First-principles data

When Ag3Sb (Pmm2) is calculated with r²SCAN, the N(E) within ~0.2 eV of E$_{F}$ is 0.275 states/eV per atom and the mean Fermi speed is 9.614 10⁵ m/s.
When Rb2SbBr6 (Fm-3m) (-1% biaxial strain in the (001) plane) is calculated with PBEsol, the N(E) within ~0.2 eV of E$_{F}$ is 0.313 states/eV per atom, the ΔE vs. the undeformed cell is 0.499 meV per atom and the average in-plane stress (tensile positive) is -0.219 GPa.
When WGa2B2 (Imm2) is calculated with LDA (remark: doubtful), the N(E) within ~0.2 eV of E$_{F}$ is 0.073 states/eV per atom.
We ran PBEsol on AuBiSeTe (R3m) (remark: doubtful) and found that its N(E) within ~0.2 eV of E$_{F}$ is 0.035 states/eV per atom.
We ran PBE on Ni$_{3}$Ge$_{2}$ (nickel germanide) (P$\bar{6}$m2) and found that its N(E) within ~0.2 eV of E$_{F}$ is 0.470 states/eV per atom.
When MoSiC$_{2}$ (P6$_{3}$mc) is calculated with LDA, the N(E) within ~0.2 eV of E$_{F}$ is 0.348 states/eV per atom.
When vanadium metal (Im$\bar{3}$m) is calculated with PBE, the N(E) within ~0.2 eV of E$_{F}$ is 1.802 states/eV per atom, the mean Fermi speed is 3.863 10⁵ m/s, the polycrystalline shear modulus in the Voigt-Reuss-Hill approximation is 38.62 GPa, the Hill-averaged Young's modulus is 108.2 GPa, the elastic stiffness coefficient c$_{11}$ is 266.0 GPa and the elastic stiffness coefficient c$_{12}$ is 140.2 GPa. Experiment gives V (Im-3m) a shear modulus of 46.1 GPa, a Young's modulus of 128 GPa (bcc), a C11 of 228 GPa (single crystal) and a C12 of 118.7 GPa (bcc, single crystal, 298 K).
We ran rev-vdW-DF2 on CdGe$_{2}$SiTe$_{5}$ (P3m1) (-2.4% biaxial strain in the (0001) plane, other dimensions held) and found that its N(E) within ~0.2 eV of E$_{F}$ is 0.555 states/eV per atom and its average in-plane stress (tensile positive) is -2.830 GPa.